First-principles data

hydrogen interstitial defect in a-In-Zn-O, In/Zn = 1/1, charge 0, with H bonded to Zn at 1.76 Å, Zn at 1.83 Å, and 2.39 Å from the nearest O; r2SCAN (remark: a learned potential made the glass); Bader charge of H: -0.20 e
hydroxylated monoclinic ZrO2 (-111) surface with a bridging OH density of 4.5 nm⁻², reaction Mo(C6H6)2 → Mo(C6H6)* + C6H6, 1.33 nm² cell; optB88-vdW//r2SCAN+rVV10 (remark: r2SCAN+rVV10 missed its lab check on barriers; a lower path may exist; from a constrained structure, not a true saddle); activation barrier (from the adsorbed state): 2.12 eV
gadolinium-doped tetragonal HfO2 (space group P42/nmc) with Gd on 6.25% of its cation sites and compensating vacancies on 1.56% of its O sites, clamped to the polar phase's (111) plane at 0% biaxial strain, in its own lowest orientation, one quasi-random Hf30Gd2O63 cell; PBEsol (remark: not checked against measurements; the tetragonal cell is distorted, and is tetragonal only on average); shortest edge of the pseudocubic cell: 5.079 Å; middle edge of the pseudocubic cell: 5.092 Å; longest edge of the pseudocubic cell: 5.163 Å
Mo [Im-3m], Cr on Mo's site at the coherent twin boundary on (112); r2SCAN; Bader charge of Cr (on the site nearest the fault plane): 0.35 e; distance from Cr to its nearest atom (on the site nearest the fault plane): 2.729 Å; Bader charge of Cr (far from the fault): 0.25 e; distance from Cr to its nearest atom (far from the fault): 2.693 Å; relaxation volume (far from the fault): -3.7 Å³